Computed values

triclinic Ge4AsP3Se4 (P1)
functional: rVV10
volume per atom: 25 A^3/atom

tetragonal TlZr2 (I4/mmm)
functional: rSCAN
volume per atom: 23 A^3/atom

tetragonal HfY2Mg3 (P4/mmm)
functional: DFT (PBEsol)
volume per atom: 24 A^3/atom

CsCuAlF6 (C2)
functional: SevenNet-0 (machine-learned potential)
volume per atom: 17 A^3/atom